When Pt7InB2 (space group C222) is calculated with DFT (r2SCAN), the electrons per atom (filled shells, Pt 5d) is 8.9, the band centre from the Fermi level (filled shells, Pt 5d) is -3.44 eV, the electrons per atom (filled shells, In 5s) is 1.1, the band centre from the Fermi level (filled shells, In 5s) is -6.78 eV, the electrons per atom (filled shells, In 5p) is 2.1 and the band centre from the Fermi level (filled shells, In 5p) is -4.64 eV.
When La4CN (space group P2/m) is calculated with r2SCAN+rVV10, the electrons per atom (filled shells, La 5d) is 2.0, the band centre from the Fermi level (filled shells, La 5d) is -1.79 eV, the electrons per atom (filled shells, La 4f) is 0.2, the band centre from the Fermi level (filled shells, La 4f) is -1.94 eV, the electrons per atom (filled shells, C 2p) is 2.9 and the band centre from the Fermi level (filled shells, C 2p) is -2.06 eV.